Calculated properties

## rhombohedral ordered Na$_{0.8}$Li$_{0.2}$I (space group R$\bar{3}$m, No. 166)
r²SCAN results
formation energy: -1.6 eV/atom

## tetragonal Ta$_5$Sn$_3$ (space group I4/mcm, No. 140)
PBEsol results
formation energy: 0.0 eV/atom

## tetragonal Ni$_2$AgSb (space group P4/mmm, No. 123)
PET-OMat-S (machine-learned potential) results
formation energy: 0.1 eV/atom

## trigonal SnTaS$_2$Te$_2$ (space group P3m1, No. 156)
r²SCAN+D3(BJ) results
formation energy: -0.5 eV/atom

## rhombohedral In$_4$Al$_3$Sb$_7$ (space group R3m, No. 160), R3m-ordered, unlike-pair fraction 14%
HSE06 results
formation energy: -0.2 eV/atom

## Pd3TeSe5 (space group R3)
rev-vdW-DF2 results
formation energy: -0.3 eV/atom

## trigonal Zr$_3$CrSe$_8$ (space group P$\bar{3}$m1, No. 164)
r²SCAN+rVV10 results
formation energy: -1.3 eV/atom

## tetragonal CTe$_2$ (carbon ditelluride) (space group P4$_2$/mnm, No. 136)
r²SCAN results
remark: doubtful: it includes the strain energy of another functional's geometry
formation energy: 1.1 eV/atom

## HfSeTe (space group I212121)
HSE06 results
formation energy: -0.9 eV/atom

## Y2CoCrO6 (space group R-3)
r²SCAN-L results
remark: doubtful: it includes the strain energy of another functional's geometry
formation energy: -2.8 eV/atom

## tetragonal La$_2$NP (space group P4/nmm, No. 129)
SevenNet-0 (machine-learned potential) results
formation energy: -1.4 eV/atom

## tetragonal Pt$_5$Ag (space group P4/mmm, No. 123)
MS-B86bl results
formation energy: 0.0 eV/atom